Simulation summary

With GGA-PBEsol, we obtain for AuAgCl₆ (space group P312, #149) a cell volume per atom of 22.7 Å³ per atom.